Crystal; Case; Functional; Remark; Change in transition-state energy from the clean surface, with both energies relative to the gas [eV]
reaction MoCp(CO)2(NO)* + O* → Mo(cyclo[CCHCHCHCH])(CO)2(NO)* + OH* on Mo(110) precovered with 4.6 O per nm²; supercell area of 1.75 nm²; RPBE//rev-vdW-DF2; "the barrier may be too high, as the path starts above the reactants' lowest state; the clean surface's cell may differ in width"; 0.79
SiH2I2* → SiHI2* + H* on tetragonal MoSi2(112), Si-terminated, 9.7 CO nm⁻² precoverage; supercell area of 1.24 nm²; RPBE//rev-vdW-DF2; "the layer has a lower arrangement that the search missed; the surface itself rearranges; counts from the reactant's rearranged layer; the top may be too high, as its layer is in a higher form than the reactant's; may include a further rebuilding of the surface; the clean surface was searched harder than the layer; it binds differently on the clean surface"; 4.39
N2O(ad) → NO(ad) + N(ad) on EtCp/Rh(111) (EtCp precoverage 1.9 × 10¹⁴ cm⁻²); supercell area of 1.57 nm²; r²SCAN+rVV10//rev-vdW-DF2; "the same calculation in rev-vdW-DF2 missed its lab check on clean surfaces' barriers; the slab's lower magnetic state isn't used; the clean surface's cell may differ in width"; 0.18
O2* → 2 O* over dmpd-covered Ru(10-15) at a dmpd density of 1.2 nm⁻²; 1.69 nm² cell, dmpd: 2,4-dimethylpentadienyl; r²SCAN+rVV10//rev-vdW-DF2; "the same calculation in rev-vdW-DF2 missed its lab check on clean surfaces' barriers; the clean surface's value is doubtful; the clean surface's cell may differ in width"; 0.01